r²SCAN gives ScNbNi₂Sn₂ [R3m, rhombohedral] a net magnetic moment of 0.00 μB/atom.
r²SCAN predicts that TaO(PO4) [Pnma] has a formation energy of -2.81 eV/atom.
r2SCAN's bands fitted to HSE06's (with spin-orbit coupling) predicts that GeBr₂F₂ [C2/c, monoclinic] has a band gap of the bands used, in HSE06 with spin-orbit coupling of 4.74 eV.
r²SCAN gives CaSc₃AsSe₃ [Pm-3m, cubic] a volume of 21.5 Å³/atom.
HSE06 gives Ti3GeO8 [C222] a static dielectric constant of 25.7.
r²SCAN predicts that V8N [P42/mnm] has a density of 6.28 g/cm³, an energy above competing phases of -13 meV/atom, a cohesive energy of 5.07 eV/atom and a states at Fermi level of 0.95 per eV per atom.
r²SCAN gives a (110) slab of Sr₂Cd₆In [Cmcm, orthorhombic] a work function of 3.19 eV.
linear response in r2SCAN predicts that Sc₄Ga₃Ge [Imm2, orthorhombic] has an electron-phonon coupling λ of 0.41.
r²SCAN gives a (10-17) slab of La₂PSe [R-3m, rhombohedral] a work function of 2.84 eV.
r²SCAN predicts that the (100) surface of ScHf3N4 [Pm-3m] has a surface energy of 1.62 J/m2.
r²SCAN gives the (112) surface of SrPd2Sb2 [P4/nmm] a surface energy of 0.67 J/m2.
HSE06 predicts that ilmenite-type magnesium metastannate [R-3, rhombohedral] has a theoretical band gap of 4.59 eV. Measurements on MgSnO3 (phase not stated) find an optical gap of 3.38 eV (film, direct allowed, spray-deposited from 1:1 Mg:Sn solution, annealed at 500 C, Tauc plot).
PBEsol predicts that Y₅Se₇ [C2/m, monoclinic] has a theoretical band gap of 0.00 eV.
r²SCAN predicts that Zr₂ZnC [Cmcm, orthorhombic] has a phonon-limited resistivity at 300 K along the best direction of 25.74 μΩ cm.
r2SCAN+rVV10 gives SrCo₂Ge₂ [I4/mmm, tetragonal] (remark: the magnetic order is undecided) a largest atomic moment of 0.73 μB, a magnetisation of 0.00 T, a size of the spin polarisation at Fermi level of 0.00 % and a lead of parallel spins over the best other order of -3 meV per magnetic atom.
HSE06+D3 gives Sr₂Sn [Pnma, orthorhombic] a theoretical band gap of 0.27 eV.
BSE on r2SCAN gives Ca₃Nb₂O₈ [C2/m, monoclinic] a linear dichroism of the O K edge of 2.27 Mb and a depth of the O K edge's first peak under the conduction band by the Bethe-Salpeter equation of 2.0 eV.
phonons alone in r2SCAN, at 300 K predicts that Nb4NiGe [P4/mcc] has a mean free path of electrons at 300 K in r2SCAN, with any correction for spin-orbit coupling of 1.7 nm and a phonon-limited resistivity at 300 K of 119.76 μΩ cm.
r²SCAN gives LuPdSn [P-62m, hexagonal] a formation energy of -0.92 eV/atom.
r²SCAN predicts that LaSc₄Ag₅ [P4/mmm, tetragonal] has a density of 6.71 g/cm³, an energy above competing phases of 10 meV/atom, a cohesive energy of 3.69 eV/atom and a states at Fermi level of 0.71 per eV per atom.
r²SCAN predicts that Sr₂SiS₄ [P2₁, monoclinic] (temperature: 300) has a lattice thermal conductivity along c at 300 K by the Boltzmann equation in r2SCAN of 0.94 W/(m K).
BSE on r2SCAN gives NdMoBO₆ [P2₁/c, monoclinic] a linear dichroism of the O K edge of 2.84 Mb and a depth of the O K edge's first peak under the conduction band by the Bethe-Salpeter equation of -0.9 eV.
Boltzmann equation in r2SCAN predicts that La₂AgP₂O [C2/m, monoclinic] has a share of the lattice thermal conductivity that is tunnelling between modes at 300 K by the Boltzmann equation in r2SCAN of 5.73 %, a ratio of the best direction's lattice thermal conductivity to the worst's at 300 K by the Boltzmann equation in r2SCAN of 2.77, a lattice thermal conductivity in its worst direction at 300 K by the Boltzmann equation in r2SCAN of 1.63 W/(m K), a mean width of the phonons, as a share of their frequency, at 300 K by the Boltzmann equation in r2SCAN of 2.12 % and a mean lattice thermal conductivity in r2SCAN at 300 K of 2.84 W/(m K).
PBEsol predicts that AcPd₂Ge₂ [C2/c, monoclinic] has a net magnetic moment of 0.00 μB/atom.